At the MACE-MPA-0 (machine-learned potential) level, AgAu5Sn2 (Pm) (remark: doubtful: it relaxed to a cell whose proportions differ from the given one's by over 8%) shows a bulk modulus of 49 GPa.